Computed values

compound & case & functional & remark & isotropic ²⁷Al hyperfine coupling a [MHz] & axial ²⁷Al hyperfine coupling b (A∥ = a + 2b) [MHz] \\
\hline
wurtzite AlN & defect pair of a Si substitutional on Al and a Zr substitutional on Al, charge +1, spin 1/2, about C1 symmetry, nucleus: Al with 4 N at 1.88 to 1.90 Å, 3.28 Å from the atom with the most spin & HSE06 & the isotropic part lacks core polarization & 8.93 & 1.03 \\